Calculated properties

crystal; case; method; remark; conduction valley energy at k = 0.33·Z (from Γ) relative to the CBM in the undoped host [eV]; change on doping in the energy of the conduction valley at 0.33 of the way from Γ to Z relative to the band edge [eV]
Si3Ge (P-4m2) with Tl on 3.12% of the Ge sites (3.8×10²⁰ cm⁻³); ordered alloy, periodic array of neutral dopants, at the undoped r2SCAN lattice, no spin-orbit coupling; LAK on r2SCAN geometries; not checked against measurements; 0.156; 0.008